r2SCAN gives GaAlSbP (Pm) (remark: doubtful: it includes the strain energy of another functional's geometry) an energy relative to the composition-weighted average of GaAlSb₂ and GaAlP₂ in their R3m forms of 74.38 meV atom⁻¹.